Simulation summary

We ran ωB97M-V/SMD//B3LYP-D4 on the aqueous oxidation of the Si-H bond of Si-H on the dimer of a nine-atom cage cut from Si(100) and capped with H (a cluster model of silicon) by peracetic acid (3 further explicit waters, etchant at 1 mol/L, one-step oxidation) (remark: this method missed its lab check) and found that its reactant-complex free energy at 25 °C, referenced to the free reactants is 22.9 kJ/mol and its product-complex free energy at 25 °C, referenced to the free reactants is -389.2 kJ/mol.

We ran ωB97M-V/C-PCM//B3LYP-D4 on the aqueous cleavage of the Si-H bond of SiH(SiH3)2-H (a cluster model of silicon) by HF with HCl (3 further explicit waters, etchant at 1 mol/L, its parts already together, direct path with no adduct) (remark: this method missed its lab check) and found that its reactant-complex free energy at 25 °C, referenced to the free reactants is 35.2 kJ/mol, its ΔGTS relative to the free reactants at 25 °C (Si–F formed, Si–H broken, 3 H transferred) is 104.6 kJ/mol and its product-complex free energy at 25 °C, referenced to the free reactants is -39.3 kJ/mol.

When the oxidation of the Ge–Ge bond in the germanium cluster model GeH(GeH3)2–GeH3 by HO2⁻ in aqueous solution (3 further explicit waters, etchant at 1 mol/L, one-step oxidation) is calculated with ωB97M-V/C-PCM//B3LYP-D4 (remark: this method missed its lab check), the reactant-complex free energy at 25 °C, referenced to the free reactants is 29.3 kJ/mol, the Gibbs energy of the transition state relative to the separated reactants (2 Ge-O bonds form, Ge-Ge breaks and O-O breaks, 25 °C) is 110.3 kJ/mol and the product-complex free energy at 25 °C, referenced to the free reactants is -312.2 kJ/mol.

We ran PBE0-D3(BJ)/SMD//B3LYP-D4 on HF-promoted aqueous Si–F hydrolysis in SiH(SiH3)2–F (a model cluster for Si after halogen etching) (3 further explicit waters, etchant at 1 mol/L, direct path with no adduct) (remark: this method missed its lab check) and found that its reactant-complex free energy at 25 °C, referenced to the free reactants is 29.2 kJ/mol, its G_rel of the TS (Si–O formation + Si–F scission + 5 H transfers, 25 °C, zero at isolated reactants) is 66.4 kJ/mol and its product-complex free energy at 25 °C, referenced to the free reactants is 37.7 kJ/mol.